Simulation summary

We ran r2SCAN+rVV10 on a zirconium atom occupying an aluminum lattice site (Zr_Al) (site 2 of 3) in orthorhombic FeAl6 in #63 (site fraction 1/24) and found that its substitution energy is -0.32 eV. When a tin atom occupying a lead lattice site (Sn_Pb) (next to 3 Se) in triclinic PbCdSeTe in #1 (site fraction 1/9) is calculated with r2SCAN+rVV10, the substitution energy is 0.18 eV. We ran PBEsol on a strontium atom occupying a barium lattice site (Sr_Ba) in monoclinic Ba2ThAg2Se5 in #12 (site fraction 1/6) and found that its substitution energy is 0.35 eV. When a chlorine atom occupying an oxygen lattice site (Cl_O) (next to 1 Nb) in orthorhombic ZrNbO4F in #17 (site fraction 1/16) is calculated with r2SCAN, the substitution energy is 2.64 eV. When a strontium atom occupying an yttrium lattice site (Sr_Y) (15-fold site) in hexagonal Y5As3 in #193 (site fraction 1/20) is calculated with HSE06, the substitution energy is 0.83 eV. We ran r2SCAN on a chlorine atom occupying a sulfur lattice site (Cl_S) (next to 3 Nb) in trigonal NbPtS4 in #164 (site fraction 1/16) (remark: doubtful: it includes the strain energy of another functional's geometry) and found that its substitution energy is -0.77 eV. When a phosphorus atom occupying a selenium lattice site (P_Se) (6-fold site) in rhombohedral Bi3Se4 in #166 (site fraction 1/16) is calculated with r2SCAN+SOC (remark: doubtful: it includes the strain energy of another functional's geometry), the substitution energy is 0.78 eV. When a copper atom occupying a rhodium lattice site (Cu_Rh) (next to 4 Rh, 8 Ti and 2 V) in monoclinic Ti6VRh5 in #12 (site fraction 1/15) is calculated with HSE06, the substitution energy is 1.81 eV. We ran HSE06 on a potassium atom occupying a cesium lattice site (K_Cs) in tetragonal Cs2AsBr5 in #107 (site fraction 1/8) and found that its substitution energy is 0.34 eV. When a palladium atom occupying a molybdenum lattice site (Pd_Mo) in scheelite-type calcium molybdate in #88 (site fraction 1/4) is calculated with HSE06 (remark: doubtful: it includes the strain energy of another functional's geometry), the substitution energy is 12.00 eV. We ran r2SCAN on Ni substituting for Hf in HfSi2 in C2/c (1 in 10) and found that its substitution energy is 2.60 eV. When a niobium atom occupying a tantalum lattice site (Nb_Ta) (site 1 of 2) in monoclinic Zr2Ta2MoC5 in #8 (site fraction 1/6) is calculated with r2SCAN+SOC (remark: doubtful: it includes the strain energy of another functional's geometry), the substitution energy is 0.10 eV. We ran PBEsol on Mn substituting for Fe (next to 2 Al and 12 Fe) in Fe3Al in P4/mmm (1 in 24) (remark: doubtful: it relaxed to a cell whose proportions differ from the given one's by over 8%) and found that its substitution energy is 0.03 eV. When a silicon atom occupying an arsenic lattice site (Si_As) in trigonal Ga6N2P3As in #156 (site fraction 1/4) is calculated with PBEsol, the substitution energy is 0.82 eV. When Gd substituting for Sc in 2H-ScCuO2 in P63/mmc (1 in 8) is calculated with MACE-MPA-0 (machine-learned potential), the substitution energy is 0.72 eV. We ran HSE06 on a lutetium atom occupying an yttrium lattice site (Lu_Y) in orthorhombic Y2CuO4 in #64 (site fraction 1/8) and found that its substitution energy is 0.20 eV. We ran r2SCAN on a sulfur atom occupying an oxygen lattice site (S_O) in rhombohedral Zr3O in #167 (site fraction 1/8) and found that its substitution energy is 3.19 eV. When Sn substituting for Ta (site 2 of 2) in 6R-TaS2 in R3m (1 in 8) is calculated with PET-MAD-S 1.6 (machine-learned potential) (remark: doubtful: it includes the strain energy of another functional's geometry), the substitution energy is 3.60 eV. When a scandium atom occupying a gallium lattice site (Sc_Ga) in rhombohedral gallium(II) sulfide in #166 (site fraction 1/14) is calculated with rVV10, the substitution energy is -1.48 eV. When a bismuth atom occupying a molybdenum lattice site (Bi_Mo) in wolframite-type magnesium molybdate (site fraction 1/4) is calculated with r2SCAN, the substitution energy is 7.39 eV. We ran PBEsol on Hf substituting for Ti (13-fold site) in Ti4MnCu in P4/mmm (1 in 16) and found that its substitution energy is 0.38 eV. When a gallium atom occupying a silicon lattice site (Ga_Si) in orthorhombic MgCu2SiS2Se2 in #42 (site fraction 1/4) is calculated with r2SCAN+SOC (remark: doubtful: it includes the strain energy of another functional's geometry), the substitution energy is -0.04 eV. We ran PET-OMat-S (machine-learned potential) on a bromine atom occupying a selenium lattice site (Br_Se) in trigonal CdZn7S7Se in #156 (site fraction 1/4) and found that its substitution energy is -0.20 eV. We ran r2SCAN on a bismuth atom occupying a copper lattice site (Bi_Cu) in tetragonal Sr2CuSi2O7 in #113 (site fraction 1/4) and found that its substitution energy is 0.20 eV. We ran HSE06 on an arsenic atom occupying a tellurium lattice site (As_Te) in a sheet of Ga2S2Te (site fraction 1/12) (remark: doubtful: it includes the strain energy of another functional's geometry) and found that its substitution energy is 0.55 eV. We ran PET-OMAD-S (machine-learned potential) on a hafnium atom occupying a calcium lattice site (Hf_Ca) in orthorhombic CaAg2 in #74 (site fraction 1/8) and found that its substitution energy is 1.67 eV. We ran HSE06+D3(BJ) on a mercury atom occupying a gallium lattice site (Hg_Ga) (site 1 of 3) in trigonal InGa3Te3Se in #156 (site fraction 1/12) (remark: doubtful: it includes the strain energy of another functional's geometry) and found that its substitution energy is 1.20 eV. We ran PBEsol on a molybdenum atom occupying a niobium lattice site (Mo_Nb) in cubic NbNi5 in #216 (site fraction 1/4) and found that its substitution energy is 1.23 eV. When potassium at a substitutional site (K_Bi) in rhombohedral bismuth in #166 (site fraction 1/32) is calculated with MACE-MPA-0 (machine-learned potential), the substitution energy is -0.20 eV. We ran PBEsol on Cd substituting for Nb in NbS in P-3m1 (1 in 18) and found that its substitution energy is 2.64 eV. When a gallium atom occupying an aluminum lattice site (Ga_Al) (6-fold site) in monoclinic Y3Ag2Al7 in #12 (site fraction 1/21) is calculated with r2SCAN+SOC (remark: doubtful: it includes the strain energy of another functional's geometry), the substitution energy is -0.05 eV. When Ni substituting for Ru in MgRuFeP2 in I-4m2 (1 in 5) is calculated with HSE06 (remark: doubtful: it includes the strain energy of another functional's geometry), the substitution energy is 0.34 eV.